First-principles data

When Bi_2/1T-SnS2 (monolayer) (most stable configuration found, no reaction with the surface) is calculated with rev-vdW-DF2 (remark: the same calculation in r2SCAN+rVV10 missed its lab check), the energy released per atom on forming the adsorbed cluster from free gas-phase atoms (positive if exothermic) is 1.89 eV.

When a cluster of 6 Ru atoms on Si(111) with each top Si atom bonded to one CH3 (most stable configuration found, no reaction with the surface) is calculated with HSE06+D3(BJ)//r2SCAN+rVV10 (remark: the same calculation in r2SCAN+rVV10 missed its lab check; may include a change of the surface itself; an atom lies within the surface; the lowest form lies wholly beneath the top layer; the program warned about an electronic state; the flat form isn't level), the energy released per atom on forming the adsorbed cluster from free gas-phase atoms (positive if exothermic) is 5.80 eV and the energy cost of dividing into two surface-bound clusters with 4 and 2 atoms is 3.25 eV.